DFT results

## Co/Mo(110) (single adatom, 3% biaxial compression)
r2SCAN+rVV10 results
remark: functionals disagree on its spin
nearest-neighbour distance to Mo at the saddle point for the most facile hop: 2.41 angstrom
zTS − z_top(clean) for the lowest-barrier hop: 1.97 angstrom
atoms-in-molecules (AIM) charge at the saddle point of the minimum-barrier hop: -0.11 e
magnitude of the adatom's Hirshfeld spin moment at the transition state of the lowest-barrier hop: 2.04 μ_B